Computed values

Crystal & Space group & Functional & Remark & Result \\
\hline
Br3Cl3Cs2Os & Fmm2 & DFT (PBE) & doubtful: it includes the strain energy of another functional's geometry & formation enthalpy -1.14 eV per atom \\
F6InNa2Sc & Fm-3m & vdW-DF-C09 & - & electron effective mass 0.80 mₑ \\